LC-ωPBE-D3(BJ)/SMD//B3LYP-D4 with no outer waters run on the aqueous conversion of [VO(H2O2)(O2)(H2O)3]⁺ (distorted pentagonal bipyramidal, singlet, ligand bound by 2 O and 1 OH, protonated at O and coordinated O) to [VO(H2O2)(O2)(H2O)2]⁺ (pentagonal pyramidal, singlet, ligand bound by 2 O and 1 OH, protonated at O and coordinated O), balanced by liquid water; ligand, in any protonation state: peroxide (remark: not checked against measurements) finished: standard Gibbs energy change at 25 °C = 5.3 kJ/mol
ωB97M-V without VV10//ωB97X-D3(BJ) run on gaseous AlMe3(PMe3), name: trimethyl(trimethylphosphine)aluminium finished: dipole moment = 5.24 D
PBE0-D3(BJ)//ωB97X-D3(BJ) run on gas-phase ion-pair formation e⁻ + Si(OMe)3(OPh) → Si(OMe)2(OPh)⁺ + OCH3⁻ + e⁻ (remark: not checked against measurements) finished: thermochemical threshold energy at 0 K = 9.91 eV
rev-vdW-DF2//r²SCAN+rVV10 run on originally adsorbate-free diamond(100) with rows of non-buckled dimers in 2×1 order, with 15.8 F nm⁻² added by adsorption, reaction F(g) → F(surface), A = 1.01 nm² per surface cell (remark: r2SCAN+rVV10 missed its lab check on metals; r2SCAN+rVV10's magnetism here may be an artefact) finished: mean reaction energy (from zero up to this coverage) = -4.76 eV
r²SCAN run on S_Al substitution at the Σ3 (112)[11̄0] STGB in CsCl-type RuAl, number of solute atoms per unit GB area = 1.15 nm⁻² (remark: not checked against measurements) finished: segregation energy from the same sort of site in bulk RuAl (negative if bound) (most stable site) = -0.25 eV
B2GP-PLYP-D3(BJ)//ωB97X-D3(BJ) run on gaseous BaF, name: barium monofluoride (remark: not checked against measurements) finished: vertical ionization energy = 4.81 eV, adiabatic ionization energy = 4.78 eV, vertical electron affinity = 0.71 eV, adiabatic electron affinity = 0.75 eV, anion vertical detachment energy = 0.75 eV
RPBE on rescaled rev-vdW-DF2 geometries run on Hf substituting for one Rh atom at a depth of 1.8 Å in Rh(100) (remark: the same calculation in rev-vdW-DF2 missed its lab check on pure metals) finished: substitution energy (Hf taken from solid Hf, Rh returned to solid Rh) = -2.70 eV, segregation energy (from the like site 3.7 Å deep, negative if this site is favored) = -0.45 eV
r²SCAN+rVV10 run on Cr(CO)₆ over Ir(111) partly covered by a (2×2) O adlayer of one-quarter monolayer in fcc threefold hollows, molecularly adsorbed at 0.98 per nm² (remark: at best metastable, as a reacted form is lower in r2SCAN+rVV10) finished: net Bader charge on the adsorbate = -0.02 e, work function change on adsorption = -0.40 eV
ωB97M-V//ωB97X-D3(BJ) run on the gas-phase dissociation SeBr(NH2)⁻ (in loosely held pieces) → Se(NH2)⁻ + Br (remark: not checked against measurements) finished: dissociation energy at 0 K = 2.55 eV
r²SCAN on r²SCAN+rVV10 geometries run on bare α-Al₂O₃ (0001) substrate, Cl atom (bonded to Si, and to Al of the surface; one of 2 alike) of intact adsorbed Si2Cl6, areal coverage of 0.73 per square nanometer (remark: at best metastable, as a reacted form is lower) finished: Bader charge of Cl (ground state) = -0.75 e, Bader charge of Cl (with the core hole, counting its charge) = -0.03 e, adsorbate's gain of Bader electrons with the core hole (which overstates the charge transfer) = 0.10, range of the initial-state Cl 2p3/2 shifts over the like atoms (highest less lowest) = 0.11 eV
rev-vdW-DF2 run on dissociation of adsorbed SiCl₂N(CH₃)₂ into adsorbed SiClN(CH₃)₂ and an adsorbed Cl atom on Si-terminated MnP-type RhSi(011) (axes b < a < c) (remark: not checked against measurements) finished: reaction energy (each species adsorbed separately) = -0.40 eV
LAK on r²SCAN geometries run on InAs (space group F-43m) doped with 6.6×10²⁰ cm⁻³ Cd occupying 3.7% of the In sublattice, periodic dopant array, charge state q = 0, cell fixed to the undoped r2SCAN+rVV10 lattice, no SOC (remark: the same calculation in HSE06 missed its lab check) finished: computed change in the band gap on doping (between the host-like band edges) = -0.024 eV